First-principles data

Compound & System & Theory & Remark & Result \\
\hline
oxygen vacancy near the a-HfO$_{2}$/a-SiO$_{2}$ interface & 5.5 Å into the a-HfO$_{2}$ from interface 1 & TASK & one site in one model; the same calculation in HSE06 missed its lab check & thermodynamic transition level ε(+1/0) relative to the valence band maximum of amorphous HfO$_{2}$ 4.10 eV \\
interstitial O near the interface of amorphous HfO2 on amorphous Al2O3 & 0.9 Å into the amorphous HfO2 from interface 1, bonded to 1 Hf + 1 O at charge +2, bonded to 2 Al + 1 Hf at charge -2 & HSE06 & one site in one model; a metastable level; not converged with the cell's size; its depth differs with its charge; this method missed its lab check & thermodynamic transition level ε(-1/-2) relative to the valence band maximum of amorphous HfO$_{2}$ 1.25 eV; E$_{CBM}$(a-HfO$_{2}$) − ε(-1/-2) 4.31 eV; thermodynamic transition level ε(-1/-2) relative to the valence band maximum of amorphous Al$_{2}$O$_{3}$ 1.40 eV; E$_{CBM}$(a-Al$_{2}$O$_{3}$) − ε(-1/-2) 4.03 eV \\